crystal, space group, method, result, experiment
sodium manganese fluoride Na2MnF6, "P-31m, No. 162", r2SCAN+U+rVV10, density 3.29 g/cm³; energy above competing phases 19 meV/atom, -
lanthanum rhodium boride LaRh2B2, "Fddd, No. 70", DFT-r2SCAN, density 8.06 g/cm³; cohesive energy 6.20 eV/atom; states at Fermi level 0.38 per eV per atom, -
Li-Mn-Bi compound Li2Mn7Bi8, "P-3m1, No. 164", r2SCAN+rVV10, density 8.87 g/cm³; cohesive energy 2.90 eV/atom; states at Fermi level 0.301 per eV per atom, -
Hg5Ga2Si2Te11, "P1, No. 1", DFT-r2SCAN, density 6.30 g/cm³; energy above competing phases 48 meV/atom; cohesive energy 2.30 eV/atom, -
sodium manganate(VII), "I41/a, No. 88", DFT-PBE, density 2.80 g/cm³; energy above competing phases 29 meV/atom; cohesive energy 4.38 eV/atom, -
titanium niobium bromide TiNb2Br6, "P-1, No. 2", r2SCAN+D4, density 5.03 g/cm³; energy above competing phases 27 meV/atom, -
Mg2FeRuO6, R3, r2SCAN+U, density 4.89 g/cm³; energy above competing phases 4 meV/atom, -
CoPS, P213, DFT-PBE, density 5.10 g/cm³; cohesive energy 4.43 eV/atom, "CoPS (pyrite-type derivative, tetragonal): density 5.08 g/cm³ (298 K, X-ray density)"